| Compound | System | Method | Remark | Result |
|---|---|---|---|---|
| interstitial O near the interface of amorphous La2O3 on amorphous SiO2 | 2.0 Å into the amorphous SiO2 from interface 1, bonded to 1 La + 1 O + 1 Si at charge 0, bonded to 2 Si at charge -2 | hybrid DFT (HSE06) | one site in one model; includes a wider rearrangement of the stack; the defect moves or rebonds away from this site; not converged with the cell's size; its depth differs with its charge; this method missed its lab check | U_eff (q = -1) -1.81 eV |
| the aqueous cleavage of the Si-Cl bond of Si(SiH3)3-Cl (a cluster model of silicon after a halogen's etch) by HF2⁻ | 3 further explicit waters, etchant at 1 mol/L, associative path | LC-ωPBE-D3(BJ)/SMD//B3LYP-D4 | this method missed its lab check; no saddle was found, so a constrained structure stands in for it | ΔG of TS2 vs. separated reactants (Si–Cl cleavage, 25 °C) 0.4 kJ/mol |